{"formula": "trigonal AlMoN2", "sg": "P-3m1", "xc": "PET-OMat-S (machine-learned potential)", "shear modulus (Hill average) [GPa]": 199.3, "Young's modulus (Hill average) [GPa]": 486.3, "elastic constant C11 [GPa]": 529.1, "elastic constant C12 [GPa]": 143.2, "elastic constant C13 [GPa]": 140.7, "elastic constant C33 [GPa]": 720.7}
{"formula": "trigonal Hf4PtS2Se8", "sg": "P3m1", "xc": "r²SCAN+D3(BJ)", "mean electron effective mass [electron masses]": 0.52}
{"formula": "marcasite FeS2", "sg": "Pnnm", "case": "+1.5% biaxial strain in the (001) plane", "xc": "GW (G0W0 from PBEsol)", "remark": "doubtful: the step to a band edge, which was taken from another method's bands, may not hold here", "calculated band gap [eV]": 0.6}
{"formula": "orthorhombic InGa2As2Sb", "sg": "Imm2", "xc": "DFT (LDA)", "volume [Å³ per atom]": 26}
{"formula": "cubic LiLu4AlS8", "sg": "F-43m", "xc": "PBE+rVV10L", "volume [Å³ per atom]": 22}
{"formula": "HT-lithium cobalt oxide", "case": "+3% (0001) biaxial strain, out-of-plane dimension fixed", "xc": "PBEsol+U", "mean electronic relative permittivity": 6.111, "long-wavelength refractive index (mean over directions)": 2.472}
{"formula": "Sc2PbSnO6", "sg": "Pmn21", "xc": "DFT-PBE", "volume [Å³ per atom]": 13}
{"formula": "hexagonal GST", "sg": "P-3m1", "case": "applied [11-20]–[0001] shear of +1.8%", "xc": "revPBE", "remark": "doubtful: the k-points may have missed a band edge, or a crossing of bands", "calculated band gap [eV]": 0.2, "measured": "unstrained Ge2Sb2Te5 (hexagonal, P-3m1): optical gap = 0.5 eV"}